At the r2SCAN level, Ca2ZnNAs [P21/m] shows a mean distance between the Ca site and its first-shell neighbors of 2.485 Å.
At the r2SCAN level, TlLiCa3O4 [Cm] shows a mean distance between the Ca site and its first-shell neighbors of 2.295 Å.